Calculated properties

YZnBC (space group #129) / DFT (PBEsol) / density of states within about 0.2 eV of the Fermi level 0.317 states/eV per atom / shear modulus (Hill average) 81.29 GPa / Young's modulus (Hill average) 201.6 GPa / elastic constant C11 226.6 GPa / elastic constant C12 106.8 GPa / elastic constant C13 55.15 GPa
LaGeAl (space group #194) / vdW-DF-cx (remark: doubtful) / density of states within about 0.2 eV of the Fermi level 0.258 states/eV per atom
Ti₃VC₂Sn₂ (space group #156) / HSE06 hybrid DFT / density of states within about 0.2 eV of the Fermi level 0.405 states/eV per atom
Au₂ZrAl (space group #123), on the lattice of Au2AgAl / PBEsol+SOC (remark: doubtful) / density of states within about 0.2 eV of the Fermi level 0.639 states/eV per atom
Zr₂N (space group #162) / DFT (PBEsol) / density of states within about 0.2 eV of the Fermi level 0.875 states/eV per atom
B2 NiMn (space group Pm-3m) / r2SCAN+rVV10 / density of states within about 0.2 eV of the Fermi level 0.542 states/eV per atom / mean Fermi velocity 4.114 10⁵ m/s / spin polarisation near the Fermi level -40.81 % / largest spin moment on one atom 3.856 μB
VFePt₂ (space group #123) / WC (remark: doubtful) / density of states within about 0.2 eV of the Fermi level 0.812 states/eV per atom / mean Fermi velocity 2.455 10⁵ m/s / spin polarisation near the Fermi level -88.56 % / largest spin moment on one atom 2.482 μB
ScPdCuGe₂ (space group #119), -3.6% biaxial strain in the (001) plane, other dimensions held / r2SCAN meta-GGA / density of states within about 0.2 eV of the Fermi level 0.332 states/eV per atom / energy relative to the unstrained cell 36.98 meV/atom / mean in-plane stress, positive in tension -10.96 GPa
SrPd₂SiP (space group #107) / DFT (PBEsol) / density of states within about 0.2 eV of the Fermi level 0.444 states/eV per atom
PdNi₂AgIn₂ (space group #65) / PBEsol+SOC / density of states within about 0.2 eV of the Fermi level 0.600 states/eV per atom
δ-Pd₂Al₃ (space group #164), +1% biaxial strain in the (11-20) plane / HSE06 hybrid DFT / density of states within about 0.2 eV of the Fermi level 0.210 states/eV per atom / energy relative to the unstrained cell 2.610 meV/atom / mean in-plane stress, positive in tension 2.498 GPa
SrAu₂P (space group #119) / DFT (PBEsol) / density of states within about 0.2 eV of the Fermi level 0.476 states/eV per atom / mean Fermi velocity 4.062 10⁵ m/s / shear modulus (Hill average) 19.33 GPa / Young's modulus (Hill average) 53.81 GPa / elastic constant C11 169.0 GPa / elastic constant C12 37.83 GPa
TaRu₂Al₃ (space group #99) / DFT (PBEsol) / density of states within about 0.2 eV of the Fermi level 0.350 states/eV per atom / shear modulus (Hill average) 109.6 GPa / Young's modulus (Hill average) 276.6 GPa / elastic constant C11 336.3 GPa / elastic constant C12 123.1 GPa / elastic constant C13 141.1 GPa
Zr2C (space group P-31m) / SOGGA11 / density of states within about 0.2 eV of the Fermi level 1.045 states/eV per atom
NbCo₂Cu (space group #225), on the lattice of NbCo2Al / optB88-vdW / density of states within about 0.2 eV of the Fermi level 0.458 states/eV per atom / mean Fermi velocity 3.178 10⁵ m/s / largest spin moment on one atom 0.000 μB
InAl₃N₂As₂ (space group #156) / PBEsol+D3(BJ) / density of states within about 0.2 eV of the Fermi level 0.075 states/eV per atom